Cs2NaAlF6 (space group Fm-3m) by r2SCAN+D3(BJ) -> formation energy -3.46 eV/atom